DFT results

DFT-HSE06 predicts that WV4Zr (space group F-43m, no. 216) has a density of electronic states g(E) within roughly 0.4 eV on either side of the Fermi level of 0.918 states/eV per atom.
DFT-r2SCAN gives Rb2LaOsO6 (space group Fm-3m) a density of electronic states g(E) within roughly 0.4 eV on either side of the Fermi level of 0.467 states/eV per atom.
DFT-PBEsol gives the (110) BiTeS surface (space group C2/m, no. 12) (4.1 Å film) a surface energy per unit area of 0.25 J/m².
DFT-PBEsol gives a cobalt-for-palladium substitution (CoPd) (site 3 of 4) in NiPd7Pt4 (space group P-3m1, no. 164) (14.3% Co) a unit-cell parameter a of 2.714 Å, a cell length c of 26.58 Å, an average nearest-neighbor distance at the 12-coordinate dopant site of 2.610 Å and a ΔV_atom/V_atom of -1.979 %.
rVV10 predicts that ZnSc4N3 (space group P63/mmc, no. 194) has a density of electronic states g(E) within roughly 0.4 eV on either side of the Fermi level of 0.409 states/eV per atom.
PET-OMat-S (machine-learned potential) predicts that a neutral Cd vacancy (site 4 of 5) in Cd5ZnTe6 (space group Pm) (24-atom cell, from the pure elements) has a formation enthalpy of 2.44 eV.
PBEsol0 predicts that Ge substituting for Tl in NaMoTl2F6 (space group Fm-3m) (1 in 8) (remark: doubtful: the moment doesn't fit the electron count, so bands are partly filled on this k-mesh) has a theoretical widest band gap in the vicinity of the Fermi level of 2.721 eV, a theoretical HOMO-LUMO gap of 0.000 eV, a net spin magnetisation per cell of 12 μB and a maximum spin magnetic moment on a single atom of 1.959 μB.
DFT-r2SCAN predicts that Pd2Pt2SiGe (space group P4mm, no. 99) has a density of electronic states g(E) within roughly 0.4 eV on either side of the Fermi level of 0.201 states/eV per atom.
PET-OMat-S (machine-learned potential) predicts that the (100) surface of AgCl (space group P42/mnm) (7.1 Å film) has a surface energy per unit area of 0.05 J/m².
BEEF-vdW gives a neutral tin-on-tellurium antisite defect (SnTe) (site 7 of 8) in BiSn2Sb3Te8 (space group Cm, no. 8) (42-atom cell, from the pure elements) (remark: doubtful: it includes the strain energy of another functional's geometry) a formation enthalpy of 1.31 eV.
r2SCAN+SOC predicts that a hafnium-for-lanthanum substitution (HfLa) (16-fold site) in Pt2Ir7La3 (space group C2/m, no. 12) (1 in 9) (remark: doubtful: it includes the strain energy of another functional's geometry) has a substitution energy E_sub of 0.18 eV.
r2SCAN+rVV10 gives the (110) surface of Ti3Co2 (space group P4/mmm) (6.2 Å film) (remark: doubtful) an E_vac − EF of 4.16 eV.
DFT-PBEsol predicts that an iron-for-gold substitution (Fe_Au) in A15 AuV3 (space group Pm-3n, no. 223) (1 in 8) has a density of electronic states g(E) within roughly 0.4 eV on either side of the Fermi level of 1.329 states/eV per atom.
DFT-PBEsol gives Co3C2Se2O10 (space group C2/m, no. 12) (remark: doubtful: the moment doesn't fit the electron count, so bands are partly filled on this k-mesh) a maximum spin magnetic moment on a single atom of 2.422 μB.
DFT-HSE06 gives a neutral nitrogen monovacancy (VN) (site 2 of 3) in Zr3Hf2C2N3 (space group Cm, no. 8) (30-atom cell, from the pure elements) (remark: doubtful: it includes the strain energy of another functional's geometry) a formation enthalpy of 3.41 eV.
DFT-HSE06 predicts that Ni2Cu2Fe2Pd (space group P-1, no. 2) has a density of electronic states g(E) within roughly 0.4 eV on either side of the Fermi level of 0.296 states/eV per atom, a spin polarization around the Fermi energy of -28.32 % and a maximum spin magnetic moment on a single atom of 3.350 μB.